Computed values

We ran HSE06-D3(BJ)//r²SCAN+rVV10 on the reaction Hf(acac)3* + F* + Hacac(g) → Hf(acac)4* + HF(g) at a top Hf atom (originally bonded to 5 F and 1 O) on amorphous-phase HfO2, θ(F) = 6.7 nm⁻² (1.19 nm² cell) (remark: not checked against measurements; a state may be metastable; crowded by its periodic images; one patch of a glass that a learned potential made; the surface is metastable, as it has a lower form) and found that its ligand-uptake reaction energy is 0.16 eV.

When the carbon–vacancy complex (C_Al–V_O) in alpha-Al2O3 (R-3c, rhombohedral) (charge +1, C1 symmetry, local vibrational mode: the 2nd highest of 2, mainly a stretch of O-C) is calculated with r²SCAN (remark: its lab check passed, but had no case like this), the change in harmonic wavenumber when the defect's carbon-12 atom is replaced by carbon-13 is -25.7 cm⁻¹ and the ¹⁶O → ¹⁸O isotope shift of the harmonic frequency for an O atom 1.35 Å from the defect C atom is -14.1 cm⁻¹.

When an O atom (bonded to 1 In, 1 Ga and 1 Zn; 3.64 Å from the defect) at interstitial H (charge +1; as a hydroxyl; nearest metals Zn at 2.3 Å, Ga at 2.5 Å, Zn at 2.6 Å, Ga at 2.7 Å and Zn at 3.4 Å) in InGaZnO4 in the amorphous phase is calculated with r²SCAN (remark: such values missed their lab check; a learned potential made the glass), the ¹⁷O quadrupolar coupling constant C_Q is 2.74 MHz and the η (EFG) is 0.44.

When the reaction SiHF3* → SiHF2* + F* on Si-terminated PtSi(011) (axes b < a < c) is calculated with r²SCAN+rVV10//rev-vdW-DF2 (remark: not checked against measurements), the reaction energy for separately adsorbed reactants and products is -1.20 eV.

We ran optB88-vdW on rev-vdW-DF2 geometries on an ordered monolayer of the silanetriol C8H20O3Si (O-H* + R-Si(OH)3 → O-Si(OH)2R* + H2O, R = octyl) on 4H-SiC(0001), with one OH on each top Si atom (remark: this kind of calculation missed its lab check; on the hexagonally stacked one of this polytype's two terraces; the silanes aren't cross-linked) and found that its grafting density giving the lowest per-molecule energy (of 3.49, 4.07 and 4.88) is 4.07 molecules/nm².

We ran LC-ωPBE-D3(BJ)/SMD//B3LYP-D4 with no outer waters on the aqueous conversion of [WOF2(OH)(H2O)2] (distorted octahedral, doublet) to [WOF2(OH)(H2O)] (trigonal bipyramidal, doublet) (balanced by liquid water) (remark: not checked against measurements) and found that its standard Gibbs free energy change at 25 °C is 4.8 kJ mol⁻¹.

We ran RPBE on PBEsol geometries on interstitial Ru at the prismatic ⟨a⟩ edge dislocation in Ru (P63/mmc) (Burgers vector 1/3⟨11-20⟩, line along [0001], glide plane (1-100), one defect per 8.5 Å of line) (remark: the same calculation in r2SCAN missed its lab check in other metals; may not be converged with the cell's size) and found that its Eb to the dislocation, positive if attractive is 7.77 eV.

We ran harmonic transition-state theory on optB88-vdW//rev-vdW-DF2 on the reaction MoOF* → MoF* + O* on Mo(111) (remark: the same calculation in rev-vdW-DF2 missed its lab check on barriers) and found that its decadic logarithm of the forward rate coefficient in s⁻¹ at 200 °C is 4.7, its decadic logarithm of the forward rate coefficient in s⁻¹ at 300 °C is 6.1, its decadic logarithm of the forward rate coefficient in s⁻¹ at 400 °C is 7.2 and its log10 of the reverse reaction rate per site in s⁻¹ at unit coverages and 300 °C is 7.5.

We ran PBEsol + a wind-force scattering model on the jump of one solute Fe atom into a neighboring Nb vacancy in Nb (Im-3m) (2.86 Å jump with fractional vector 0.5, 0.5, 0.5) (remark: the same calculation in r2SCAN missed its lab check; its sign is often wrong in transition metals) and found that its wind effective charge–resistivity product K for current along the hop direction (negative if the atom is pushed with the electrons) is 68 uOhm cm.

We ran LDA on wurtzite AlN with Mg on 16.7% of the cation sites and Ta on 8.33% of the cation sites ((0001) film at +2% biaxial strain, one quasi-random Al36Mg8Ta4N48 cell) (remark: not checked against measurements) and found that its a-axis lattice parameter is 3.227 Å and its c-axis lattice parameter is 4.889 Å.

We ran r²SCAN+rVV10 on a shorted capacitor of wurtzite AlN (0001) between Ag(111) electrodes (8 cation planes thick, fcc Ag strained to fit the film, abrupt single-domain model, planes counted from the interface that the polarization points away from) (remark: not checked against measurements; the electrode is strained by up to 5.3%; an electrode reconstructed) and found that its g(EF) for cation layer 1 is 0.0017 per eV per cation, its g(EF) for cation layer 2 is 0.00060 per eV per cation, its g(EF) for cation layer 3 is 6e-05 per eV per cation, its g(EF) for cation layer 4 is 8.1e-06 per eV per cation, its g(EF) for cation layer 5 is 5.5e-05 per eV per cation and its g(EF) for cation layer 6 is 0.00035 per eV per cation.

When gaseous WMe6 (name: hexamethyltungsten) is calculated with r²SCAN-D4//ωB97X-D3(BJ) (remark: not checked against measurements), the vertical IP is 8.25 eV, the adiabatic ionization potential with rearrangement of the cation is 5.88 eV, the vertical electron affinity is 0.88 eV, the electron affinity (adiabatic) is 1.40 eV and the anion VDE is 1.52 eV.

When near-interface V_O in a HfO2/SiO2/Si(110) heterostructure (0.5 Å into the amorphous SiO2 from interface 1, the upper (110) face of Si against SiO2, total charge 0, reaction: Si-Si + H2 → Si-H + H-Si) is calculated with r²SCAN (remark: one path at one site in one model; not checked against measurements), the energy barrier from the initial state to the transition state is 1.18 eV, the ETS − EFS is 1.91 eV and the reaction energy is -0.73 eV.

We ran PBE0-D3(BJ)//ωB97X-D3(BJ) on the gas-phase ion-pair formation e⁻ + Ge(allyl)Cl3 → Ge(allyl)Cl2⁺ + Cl⁻ + e⁻ (remark: not checked against measurements) and found that its thermodynamic threshold energy at 0 K is 7.90 eV.

When polar orthorhombic (Pca21) Hf0.75Zr0.25O2 with Ba on 3.12% of the cation sites and compensating vacancies on 1.56% of the O sites (stress-free, one quasi-random Hf23Zr8BaO63 cell) is calculated with r²SCAN+rVV10, the mean net Bader charge of Ba is 1.53 e, the mean net Bader charge of Hf is 2.73 e, the mean net Bader charge of Zr is 2.68 e and the mean net Bader charge of O is -1.36 e.

When Pd on Al's site in TiAl3 (I4/mmm) (the lowest of the inequivalent sites) is calculated with optB86b-vdW on r²SCAN geometries (remark: not checked against measurements), the solution energy of Pd relative to bulk Pd and bulk Al is -0.19 eV.